aminated monoclinic HfO2(001), with 3.8 bridging NH2 and 3.8 bridging OH per nm², MoF6 adsorbed, 1.06 nm² cell / transition-state theory on ωB97M-V//r²SCAN+rVV10 (remark: not checked against measurements; includes a surface proton's move; the slab has a lower form) / Arrhenius activation energy E_a,des for desorption of the intact molecule, T = 250 °C: 1.39 eV / common logarithm of k_des in s⁻¹ for the molecularly adsorbed species leaving intact at 150 °C: 1.2 / common logarithm of k_des in s⁻¹ for the molecularly adsorbed species leaving intact at 250 °C: 4.4 / common logarithm of k_des in s⁻¹ for the molecularly adsorbed species leaving intact at 350 °C: 6.5 / common logarithm of k_des in s⁻¹ for the molecularly adsorbed species leaving intact at 450 °C: 8.0
amorphous Al2O3 with 7.2 OH per nm², (cyclopentadienyl)indium adsorbed on a full inhibitor layer of (dimethylamino)trimethylsilane (bound by SiMe3(NMe2) + H* → SiC3H9* + C2H7N; 2.7 per nm²), less one molecule per cell,, 1.11 nm² cell / HSE06-D3(BJ)//r²SCAN+rVV10 (remark: not checked against measurements; one patch of a glass that a learned potential made; the slab has a lower form) / non-dissociative adsorption energy (negative if bound): -0.99 eV
TiN(111), with a full layer of O in the places of the next N, and H on one O in three, carrying the product of O-H* + Mo(NMe2)4 → O-Mo(NMe2)3* + HNMe2, reaction Mo(NMe2)3* + H2 → MoH(NMe2)2* + HNMe2, simulation cell cross-section 0.93 nm² / r²SCAN+rVV10 (remark: the precursor's own reaction is doubtful) / Bader net atomic charge of the reacting Mo at the saddle point: 2.01 e / Bader net atomic charge of the reacting N at the saddle point: -1.15 e
bare Co(0001), dicarbonyl(cyclopentadienyl)cobalt adsorbed, 0.84 nm² cell / r²SCAN+rVV10 / minimum interatomic distance between C of the adsorbed molecule and Co of the substrate surface: 2.03 Å / d_min(Co_mol–Co_surf): 2.49 Å / minimum interatomic distance between O of the adsorbed molecule and Co of the substrate surface: 2.12 Å / maximum relative elongation of the molecule's Co–C bonds on adsorption: 9 % / net QTAIM (Bader) charge of the adsorbed species: -1.04 e